Task: estimate the LDA result for TaNbN2 (Cm) (remark: doubtful: it includes the strain energy of another functional's geometry).
Answer: E_rel (reference: Imm2 ordering, 58% unlike pairs) -0.839 meV atom⁻¹